Calculated properties

- La2ThSe5 (Pnma): r2SCAN meta-GGA lattice thermal conductivity in its best direction at 300 K by the Boltzmann equation in r2SCAN 1.74 W/(m K)
- Pr6N5 (C2/m), (010) surface: r2SCAN meta-GGA work function 2.4 eV
- ordered Cd0.2Zn0.8Te (P3m1): r2SCAN meta-GGA bulk modulus 47 GPa
- Ti3SnO8 (P2): r2SCAN meta-GGA electronic permittivity 5.88, lowest optical vibration at Γ 135 cm⁻¹, highest vibration at Γ, with the longitudinal shift 827 cm⁻¹, mean frequency of the polar vibrations 200 cm⁻¹
- Cu2SiTe3 (Cc): r2SCAN's bands fitted to HSE06's (with spin-orbit coupling) band gap of the bands used, in HSE06 with spin-orbit coupling 0.68 eV
- CuMg2GaTe4 (I-42m), temperature: 300, mass of: Te, mass: 79.0: Boltzmann equation in r2SCAN, with Te's mass set to 79 mean lattice thermal conductivity at 300 K by the Boltzmann equation in r2SCAN, with one element's mass changed 6.56 W/(m K), lattice thermal conductivity in its best direction at 300 K by the Boltzmann equation in r2SCAN, with one element's mass changed 6.87 W/(m K), lattice thermal conductivity in its worst direction at 300 K by the Boltzmann equation in r2SCAN, with one element's mass changed 5.94 W/(m K), ratio of the best direction's lattice thermal conductivity to the worst's at 300 K by the Boltzmann equation in r2SCAN, with one element's mass changed 1.16, mean lattice thermal conductivity with one isotope of each element at 300 K by the Boltzmann equation in r2SCAN, with one element's mass changed 6.69 W/(m K), mean width of the phonons, as a share of their frequency, at 300 K by the Boltzmann equation in r2SCAN, with one element's mass changed 1.20 %
- Pb7SnTe8 (Fm-3m): r2SCAN+rVV10 density 7.93 g/cm³, energy above competing phases 2 meV/atom, cohesive energy 3.29 eV/atom
- spinel CaFe2O4: r2SCAN+U magnetic moment 0.0 μB/atom
- Ga2ZrO5 (Pnma): r2SCAN, harmonic lowest optical phonon at Γ (negative if imaginary) by r2SCAN 30 cm⁻¹, highest phonon at Γ without the LO shift by r2SCAN 823 cm⁻¹, lowest phonon among the waves that double the cell (negative if imaginary) by r2SCAN -23 cm⁻¹, most imaginary phonon (negative, or 0 if there is none) by r2SCAN -23 cm⁻¹, top of the phonon spectrum by r2SCAN 824 cm⁻¹
- La3TiO (Pm-3m): r2SCAN+rVV10 shear modulus 33 GPa, Young's modulus 84 GPa
- MoSn2 (P6222): vdW-DF-cx volume 20 Å³/atom
- Sr2SiS4 (P21): r2SCAN meta-GGA bulk modulus 35 GPa
- FeNi5P (P4/mmm): r2SCAN meta-GGA volume 11 Å³/atom
- MgZrO3 (R-3): first-order quasi-harmonic phonons in HSE06 (with r2SCAN's k-mesh correction) mean linear thermal expansion at 300 K by HSE06 8.6 10⁻⁶/K, mean linear thermal expansion from 300 to 1000 K by HSE06 10.2 10⁻⁶/K, mean Grüneisen parameter at 300 K by HSE06 1.40, thermal pressure coefficient at 300 K by HSE06 3.83 MPa/K, share of the positive part of the expansion at 300 K that modes with a negative Grüneisen parameter cancel, by HSE06 0.00 %, thermal expansion along a at 300 K by HSE06 7.4 10⁻⁶/K
- Cs3Bi (P63/mmc), no spin: r2SCAN meta-GGA volume 59 Å³/atom
- BaAlBO4 (R3), wavelength: 430, thickness: 400, diameter: 20, bias: 0.8, gap: HSE06, bands: semilocal: AMSET (on r2SCAN's bands) mobility of electrons in the photodiode 17.7 cm²/(V s), mobility of holes in the photodiode 2.2 cm²/(V s)
- Ag2HgSiSe3S (Cm), temperature: 300, carriers: electrons, doping: 19: r2SCAN meta-GGA ratio of the best axis's peak power factor with electrons at 300 K by AMSET to the worst axis's at that doping 1.7, peak figure of merit with electrons at 300 K for an assumed lattice 0.06, electrons' deformation potential 5.5 eV, electronic permittivity, as AMSET was given it 8.2, static permittivity, as AMSET was given it 14.3
- SbAsTe3 (C2/m), temperature: 900, carriers: electrons, doping: 19: strained cells' stresses (r2SCAN+rVV10) longitudinal modulus, as AMSET was given it 48 GPa
- FePtO4 (Cmmm): r2SCAN+U largest atomic moment 3.86 μB, magnetisation 0.00 T, size of the spin polarisation at Fermi level 0.00 %, lead of parallel spins over the best other order -15 meV per magnetic atom
- CaPr2Sn2 (P4/mbm), (100) surface: r2SCAN meta-GGA work function 3.4 eV
- Y2In (P63/mmc): r2SCAN+rVV10 (remark: the magnetic order is undecided) magnetic moment 0.0 μB/atom
- YGa (Cmcm): r2SCAN meta-GGA highest vibration at Γ, without the longitudinal shift 206 cm⁻¹, lowest optical vibration 104 cm⁻¹, frequency of Y in step with its own copies 123.2 cm⁻¹
- CuGa3As2Te2 (C2): r2SCAN meta-GGA volume 25 Å³/atom
- CaBeO2 (P3121), (10-10) surface: r2SCAN meta-GGA surface energy 1.4 J/m2